DFT results

LaY3Pd4O10 (Pm), +2.4% biaxial strain in the (001) plane by optB88-vdW => theoretical smallest direct gap 1.060 eV
Co₂Al₂Si (P-3m1), uniaxial strain ∥ [0001]: +2%, transverse dimensions constant by DFT-HSE06 => theoretical band gap Eg 0.00 eV